Calculations on atomic Ni adsorbed on Si-terminated NiSi2(111) precovered with 15.6 Ni per nm² (1.15 nm² cell) with rev-vdW-DF2 yield a shortest bond from adsorbate Ni to surface Ni of 2.30 Å and a shortest bond from adsorbate Ni to surface Si of 2.69 Å.